Crystal	Symmetry	Theory	Result
Zn2TeSe	P-4m2	PBEsol	mass density 5.588 g/cm3; nearest-neighbor distance averaged over all atoms 2.505 Å; average distance d_avg from Te to the 4 nearest atoms 2.598 Å; average distance d_avg from Se to the 4 nearest atoms 2.474 Å
ordered Sn₀.₂₅Ge₀.₂₅Si₀.₅O₂	C2, #5	PBE	mass density 3.150 g/cm3; nearest-neighbor distance averaged over all atoms 1.684 Å; lattice parameter along the a axis 5.083 Å; lattice parameter b 15.72 Å; lattice constant c 5.489 Å; conventional unit-cell parameter β 115.5 degrees
Sc₂InGaAl₂N₆	C2, #5	PBE	mass density 5.407 g/cm3; nearest-neighbor distance averaged over all atoms 2.105 Å; lattice parameter along the a axis 5.397 Å; lattice parameter b 9.266 Å; lattice constant c 5.394 Å; conventional unit-cell parameter β 110.1 degrees
Ti3WCu4	I4mm	PBE	mass density 8.447 g/cm3; nearest-neighbor distance averaged over all atoms 2.597 Å; lattice parameter along the a axis 4.431 Å; lattice constant c 11.65 Å; average distance d_avg from Ti to the 14 nearest atoms 2.859 Å; average distance d_avg from W to the 14 nearest atoms 2.854 Å
SrCaMg4	P63mc	PBEsol	mass density 2.146 g/cm3; nearest-neighbor distance averaged over all atoms 3.286 Å; lattice parameter along the a axis 6.309 Å; lattice constant c 10.10 Å; average distance d_avg from Sr to the 16 nearest atoms 3.714 Å; average distance d_avg from Ca to the 16 nearest atoms 3.713 Å
ordered KAl₀.₅In₀.₅Te₂	I4̄2m, #121	PBEsol	mass density 4.688 g/cm3; nearest-neighbor distance averaged over all atoms 2.905 Å; lattice parameter along the a axis 8.534 Å; lattice constant c 7.105 Å; average distance d_avg from Al to the 4 nearest atoms 2.664 Å; average distance d_avg from In to the 4 nearest atoms 2.814 Å
ordered WSe₁.₅S₀.₅	Cm, #8	PBE+D3(BJ)	mass density 9.134 g/cm3; nearest-neighbor distance averaged over all atoms 2.470 Å; lattice parameter along the a axis 12.77 Å; lattice parameter b 3.253 Å; lattice constant c 5.630 Å; conventional unit-cell parameter β 98.28 degrees
Ba₄SO₃	Pm3̄m, #221	PBEsol	mass density 5.440 g/cm3; nearest-neighbor distance averaged over all atoms 2.885 Å; lattice parameter along the a axis 5.770 Å; average distance d_avg from O to the 6 nearest atoms 2.885 Å; average distance d_avg from S to the 6 nearest atoms 2.885 Å